Within WC, cubic K₂PdH₆ [Fm3̄m] (lattice parameters set to Rb₂PdH₆ values) is found to have a calculated smallest valence-to-conduction band gap at the same k-point of 3.711 eV.